First-principles data

Within r2SCAN+SOC, Cd substituting for Sn in D019 Ti3Sn in P63/mmc (1 in 6) is found to have a mean density of states in a window of roughly ±0.4 eV centred on E_F of 1.070 states/eV per atom.
Y2PtSi in Amm2, no. 38 was studied in r2SCAN+SOC, where its mean density of states in a window of roughly ±0.4 eV centred on E_F equals 0.586 states/eV per atom.
Rh4Co(11-20) surface in R-3m, no. 166 (5.3 Å film) was studied in r2SCAN+rVV10, where its net spin moment equals 1.3 μB per atom.
Within PBEsol, As substituting for S in HgZnC4N4S4 in P1 (1 in 8) (remark: doubtful: it relaxed to a cell whose proportions differ from the given one's by over 8%) is found to have a substitutional energy of 1.6 eV.
An ultrathin sheet of Hf2Zr2SnS10 in C2/m, no. 12 (2 layers) was studied in HSE06+D3(BJ), where its E_vac − E_CBM equals 5.4 eV.
A (110)-cut slab of Sr4Ca3 (about 10 Å thick ({110} on the underlying cubic axes), with Ba for the outermost Ca) was studied in HSE06, where its mean density of states in a window of roughly ±0.2 eV centred on E_F equals 1.157 states/eV per atom.
When Au (Fm-3m) is measured, the mean surface energy is 1.41 J/m² (near melting point). The (11-20) surface of hcp Au in P63/mmc (7.1 Å film) was studied in HSE03 (remark: doubtful: it includes the strain energy of another functional's geometry), where its specific surface energy equals 0.9 J m⁻².
Within SevenNet-0 (machine-learned potential), Ba2SrRuO5 in Immm, no. 71 is found to have a highest Gamma-point phonon wavenumber of the calculated cell of 531.9 cm-1.
Within PBEsol, Ti3IrCo2 in P4/mmm, no. 123 (remark: without LO-TO splitting) is found to have an ω_max(Γ) of 294 cm-1.
Within r2SCAN, B4P2AsSb in Cm is found to have a ΔH_f of -0.1 eV per atom.
Within PBEsol, Fe3Co3Ni2 in Fmmm is found to have a unit-cell edge length a of 6.929 Å, a cell parameter along the b axis of 7.018 Å, a lattice parameter c of 7.045 Å, a density ρ of 8.952 g/cm^3, a ⟨d_NN⟩ of 2.466 Å and a mean bond length at the Ni site for 12-fold coordination of 2.474 Å.
The (311) face of purple plague (AuAl2) in Fm-3m, no. 225 (12.7 Å film) was studied in PBEsol+D3, where its E_vac − E_F equals 4.6 eV.